Computed values

HfO2 (space group Pca21), Ta on Hf's site next to Y on Hf's site, charge +1, spin 1/2, about C1 symmetry, nucleus: O with 2 Hf at 2.11 to 2.15 Å, 1 Y at 2.37 Å and 1 O at 2.38 Å, with the most spin / HSE06 (remark: the electron may be partly the host's own) / principal ¹⁷O hyperfine value (smallest in size): 52.7 MHz / principal ¹⁷O hyperfine value (middle in size): 54.0 MHz / principal ¹⁷O hyperfine value (largest in size): -257 MHz / core-polarization part of the isotropic ¹⁷O hyperfine coupling: 88.4 MHz
theta-Al₂O₃, nitrogen substitutional on oxygen neighboring a missing aluminum atom (NO–VAl), charge -1, spin 1/2, on the Al site with 4 O at a mean 1.77 Å and the O site with 3 Al at a mean 1.79 Å, about C1 symmetry, nucleus: O with 4 Al at 1.90 to 1.95 Å, 2.59 Å from the atom with the most spin / HSE06 (remark: this charge is never the stable one) / principal ¹⁷O hyperfine value (smallest in size): -5.62 MHz / principal ¹⁷O hyperfine value (middle in size): -5.67 MHz / principal ¹⁷O hyperfine value (largest in size): -15.8 MHz / core-polarization part of the isotropic ¹⁷O hyperfine coupling: 2.34 MHz